| Crystal | Space group | Case | Functional | Density of states within about 0.2 eV of the Fermi level [states/eV per atom] |
|---|---|---|---|---|
| Zn3In | I4/mmm | on the lattice of Pd3In | GGA-PBEsol | 0.282 |